Sr2In [I4/mmm] was studied in optB88-vdW, where its lowest optical phonon at the zone centre (negative if imaginary) equals 73.77 cm⁻¹.
Cs2NaLiSe2 [P-4m2] was studied in GGA-PBEsol, where its lowest optical phonon at the zone centre (negative if imaginary) equals 47.43 cm⁻¹, its mean electronic relative permittivity equals 4.370, its long-wavelength refractive index (mean over directions) equals 2.090 and its birefringence (extraordinary less ordinary index) equals -0.037.
Within GGA-PBEsol, Fe2CoSn [F-43m] is found to have a lowest optical phonon at the zone centre (negative if imaginary) of 179.5 cm⁻¹.
RbBeCl3 [Cmc21] (+0.8% uniaxial strain along [001]) was studied in r²SCAN, where its lowest optical phonon at the zone centre (negative if imaginary) equals 42.56 cm⁻¹, its mean electronic relative permittivity equals 2.435 and its long-wavelength refractive index (mean over directions) equals 1.560.